Calculated properties

Formula & System & Method & Result \\
\hline
Ni substituting for one Cu atom at a depth of 2.1 Å in Cu(111) & - & rev-vdW-DF2 & height of Ni above the clean surface's top atoms -2.06 Å; displacement of Ni from the lattice site 0.00 Å; distance from Ni to the nearest Cu 2.51 Å; Bader charge of Ni -0.07 e; largest displacement of a host atom 0.03 Å \\
Ni-doped stepped Mo(321) (one substitutional dopant in the top plane) & - & rev-vdW-DF2 & height of Ni above the clean surface's top atoms -0.18 Å; displacement of Ni from the lattice site 0.18 Å; distance from Ni to the nearest Mo 2.42 Å; Bader charge of Ni -0.52 e; largest displacement of a host atom 0.07 Å \\
Ni substituting for one Rh atom at a depth of 2.2 Å in Rh(111) & - & rev-vdW-DF2 & height of Ni above the clean surface's top atoms -2.20 Å; displacement of Ni from the lattice site 0.04 Å; distance from Ni to the nearest Rh 2.64 Å; Bader charge of Ni 0.21 e; largest displacement of a host atom 0.06 Å \\
Ni in place of one Si atom 3.1 Å below the Si-terminated PtSi(011) surface & axes b < a < c, Ni relaxes off the site & rev-vdW-DF2 & height of Ni above the clean surface's top atoms -4.90 Å; displacement of Ni from the lattice site 1.84 Å; distance from Ni to the nearest Si 2.22 Å; distance from Ni to the nearest Pt 2.50 Å; Bader charge of Ni -0.27 e; largest displacement of a host atom 0.29 Å \\
nickel replacing one molybdenum atom 2.3 Å below the tetragonal MoSi$_{2}$(110) surface terminated by molybdenum and silicon & - & rev-vdW-DF2 & height of Ni above the clean surface's top atoms -2.36 Å; displacement of Ni from the lattice site 0.06 Å; distance from Ni to the nearest Si 2.52 Å; Bader charge of Ni -0.17 e; largest displacement of a host atom 0.06 Å \\
Ni_Ru in RuSi(110) (CsCl type, Ru/Si termination, depth 0.2 Å) & - & rev-vdW-DF2 & height of Ni above the clean surface's top atoms -0.25 Å; displacement of Ni from the lattice site 0.08 Å; distance from Ni to the nearest Si 2.39 Å; distance from Ni to the nearest Ru 2.80 Å; Bader charge of Ni -0.23 e; largest displacement of a host atom 0.05 Å \\
substitutional Ni at the Nb site 4.1 Å below the Si-terminated NbSi$_{2}$(10$\bar{1}$2) surface & - & rev-vdW-DF2 & height of Ni above the clean surface's top atoms -4.25 Å; displacement of Ni from the lattice site 0.19 Å; distance from Ni to the nearest Si 2.54 Å; Bader charge of Ni -0.16 e; largest displacement of a host atom 0.14 Å \\
Ni_Si defect 2.6 Å beneath the Si-terminated MnP-type RhSi(011) surface & shortest axis b, longest axis c & rev-vdW-DF2 & height of Ni above the clean surface's top atoms -2.48 Å; displacement of Ni from the lattice site 0.23 Å; distance from Ni to the nearest Si 2.42 Å; distance from Ni to the nearest Rh 2.47 Å; Bader charge of Ni -0.05 e; largest displacement of a host atom 0.31 Å \\